Computed values

DFT-r2SCAN run on La3ScN4 (space group Cmmm) finished: density = 6.38 g/cm³, energy above competing phases = 172 meV/atom, cohesive energy = 5.88 eV/atom, states at Fermi level = 0.02 per eV per atom
DFT-r2SCAN run on CsCuHgTe2 (space group I-4m2) finished: density = 6.66 g/cm³, energy above competing phases = 81 meV/atom, cohesive energy = 2.39 eV/atom
DFT-r2SCAN run on monoclinic FeTlSe2 (space group C2/m) finished: density = 6.38 g/cm³, cohesive energy = 3.44 eV/atom
DFT-r2SCAN run on tetragonal MoTiZr2Sb2 (space group P-4m2) finished: density = 7.82 g/cm³, cohesive energy = 5.06 eV/atom, states at Fermi level = 0.54 per eV per atom
DFT (LDA) run on tetragonal InLi3 (space group P4/mmm) finished: density = 3.30 g/cm³, states at Fermi level = 0.40 per eV per atom
r2SCAN+U run on rhombohedral NiZnO2 (space group R-3m) finished: density = 6.86 g/cm³
DFT-r2SCAN run on rhombohedral Ru3MgLa2 (space group R-3m) finished: density = 8.39 g/cm³, states at Fermi level = 0.57 per eV per atom
DFT-r2SCAN run on CaHgOBr2 (space group P21/c) finished: density = 5.58 g/cm³, energy above competing phases = 34 meV/atom, cohesive energy = 3.23 eV/atom
r2SCAN+rVV10 run on tetragonal RhCuRb2Br6 (space group I4/m) finished: density = 5.00 g/cm³, cohesive energy = 3.14 eV/atom
DFT-r2SCAN run on orthorhombic Bi4PdBa2 (space group Amm2) finished: density = 8.47 g/cm³, energy above competing phases = 27 meV/atom, cohesive energy = 3.22 eV/atom, states at Fermi level = 0.44 per eV per atom
optB86b-vdW run on tetragonal SrHF (space group P4/nmm) finished: density = 3.63 g/cm³, energy above competing phases = 22 meV/atom
r2SCAN+rVV10 run on monoclinic PbHClF2 (space group P2_1/m) finished: density = 6.17 g/cm³, energy above competing phases = 2 meV/atom, cohesive energy = 3.63 eV/atom
DFT-r2SCAN run on cubic CdPtZr6 (space group Pm-3) finished: density = 8.41 g/cm³, energy above competing phases = 34 meV/atom, cohesive energy = 5.44 eV/atom, states at Fermi level = 1.18 per eV per atom
DFT-r2SCAN run on cubic Be2Au (space group Fd-3m) finished: density = 10.86 g/cm³, energy above competing phases = 9 meV/atom, cohesive energy = 3.79 eV/atom, states at Fermi level = 0.12 per eV per atom
DFT-r2SCAN run on monoclinic Zn2Mg2LiP3 (space group Cm) finished: density = 3.12 g/cm³, energy above competing phases = 69 meV/atom, cohesive energy = 2.85 eV/atom
DFT-r2SCAN run on tetragonal Bi2YO4I (space group P4/mmm) finished: density = 7.81 g/cm³, energy above competing phases = -57 meV/atom
DFT-r2SCAN run on tetragonal Ni5SiB2 (space group I4/mcm) finished: density = 7.65 g/cm³, energy above competing phases = 31 meV/atom, cohesive energy = 5.40 eV/atom, states at Fermi level = 0.45 per eV per atom
DFT-r2SCAN run on orthorhombic Ni2Ge finished: density = 9.10 g/cm³, energy above competing phases = 3 meV/atom, cohesive energy = 4.65 eV/atom, states at Fermi level = 0.51 per eV per atom
DFT-r2SCAN run on BaGa2Al2 (space group I4/mmm) finished: density = 4.89 g/cm³, energy above competing phases = -21 meV/atom, cohesive energy = 3.42 eV/atom, states at Fermi level = 0.25 per eV per atom
r2SCAN+U run on LiNiF6 (space group R-3) finished: density = 3.58 g/cm³, energy above competing phases = 97 meV/atom, states at Fermi level = 0.65 per eV per atom
DFT-r2SCAN run on cubic Pb7Rh3 (space group Im-3m) finished: density = 12.31 g/cm³, energy above competing phases = 7 meV/atom, cohesive energy = 3.71 eV/atom, states at Fermi level = 0.69 per eV per atom
r2SCAN+rVV10 run on BaMg2Sb2 (space group I4/mmm) finished: density = 4.68 g/cm³, energy above competing phases = 37 meV/atom, cohesive energy = 3.21 eV/atom [measured: BaMg2Sb2 (Al2CaSi2 type, P-3m1): density 4.47 g/cm³ (X-ray density)]
r2SCAN+rVV10 run on tetragonal SnHgLi2Te4 (space group I-42m) finished: density = 5.43 g/cm³, energy above competing phases = 7 meV/atom, cohesive energy = 2.73 eV/atom
DFT (LDA) run on BaAgPb3 (space group I4mm) finished: density = 9.68 g/cm³, states at Fermi level = 0.33 per eV per atom